Formula	Space group	Case	experiment	Functional	Remark	Result
Lu2Ni3MnGe4	P-4m2	-	-	MACE-MPA-0 (machine-learned potential)	-	frequency of the lowest Γ-point optical mode (negative values denote imaginary frequencies) 62.03 cm-1
Au6In2SnSb	P-6m2	-	-	DFT-r2SCAN	-	V/N 22 Å³ per atom
MoSn2	Fddd	-	-	DFT-r2SCAN	-	V/N 21 Å³ per atom
Pt5AlGe	P4/mmm	-	-	DFT-PBEsol	-	c33 307.5 GPa; c44 102.4 GPa; isotropic Poisson ratio (VRH) 0.327; aggregate compressional wave velocity VP 4.562 km/s; transverse elastic wave velocity in the polycrystal 2.312 km/s; θD from elastic constants 310.4 K
RbTlSc2Se4	P-6m2	-	-	DFT-PBEsol	-	heat of formation -1.4 eV atom⁻¹
UCo2Ni2Sn	Imm2	biaxially strained by +1.2% in the (100) plane	-	DFT-PBEsol	-	d_max from Sn to its first coordination shell 3.010 Å; out-of-plane strain normal to (100) -1.279 %
Pb2SSe	-	two-dimensional structure, ε_biax = -0.8% in plane	-	DFT-PBEsol	doubtful	electron affinity χ 3.0 eV
BaMoAsO6	P-31c	-	-	OFR2	-	density of states within about 0.4 eV of the Fermi energy 0.107 states/eV per atom; spin polarisation near the Fermi level 47.49 %; highest spin moment of any atom 0.730 Bohr magnetons
Nb3CrN3	Immm	-	-	DFT-PBEsol	-	computed band gap 0.0 eV
RaAg2SiS4	I222	[010], [001] shear strain component = +3.6%	-	DFT-PBEsol	-	hole conductivity effective mass (directional harmonic mean) 0.419 m_e; E_strained − E_unstrained 1.136 meV atom⁻¹; shear stress τ 0.422 GPa
Cd3Se2S	Pm	-	-	PET-OMAD-S (machine-learned potential)	-	heat of formation -0.6 eV atom⁻¹
Ti2VSSe5	P3m1	-	-	HSE06+D3(BJ)	doubtful: the run may have ended in a false, metastable or unconverged electronic or spin state	magnetization M 0.1 Bohr magnetons per atom
YAg2Ga2	I4/mmm	pressure: 10 GPa	-	DFT-r2SCAN	-	V/N 18 Å³ per atom
VRuCu2	P4/mmm	-	-	TM	doubtful	V/N 12 Å³ per atom
NbMo4Co	F-43m	-	-	DFT (LDA)	not the ground state	density of states within about 0.2 eV of the Fermi energy 1.607 states/eV per atom; spin polarisation near the Fermi level -17.44 %; highest spin moment of any atom 1.161 Bohr magnetons
Al4GaSb5	I-4	-	-	DFT-r2SCAN	-	transverse elastic wave velocity in the polycrystal 2.718 km/s; θD from elastic constants 291.1 K
C2H6Hg2O6S2	C2/c	pressure: 1.5 GPa	-	HSEsol+SOC	-	computed smallest valence-to-conduction band gap at the same k-point 4.295 eV; hole conductivity effective mass (directional harmonic mean) 1.095 m_e
SiO2	I4_1/amd	initial space group I41/amd	SiO2 (α): formation enthalpy = -910.7 kJ/mol (single crystal, 298.15 K, calorimetry)	DFT-r2SCAN	-	heat of formation -3.0 eV atom⁻¹
Sr2CdBi2	Cmc2_1	-	-	SevenNet-0 (machine-learned potential)	without LO-TO splitting	maximum zone-center phonon frequency (no LO-TO splitting) 103 cm-1
Pd2CuGe	Pmmn	-	-	DFT (LDA)	-	computed band gap 0.0 eV
Cd4HgZnTe6	P3m1	-	-	DFT-HSE06	-	computed band gap 1.1 eV
PdCu2F5	C2/m	-	-	DFT-r2SCAN	doubtful: it includes the strain energy of another functional's geometry	heat of formation -1.3 eV atom⁻¹
PN2Cl5	P1	at 1.5 GPa	-	PET-MAD-S 1.6+D3(BJ) (machine-learned potential)	-	V/N 22 Å³ per atom
CdCu2O3	Pmmn	-	-	DFT-PBEsol	-	heat of formation -0.7 eV atom⁻¹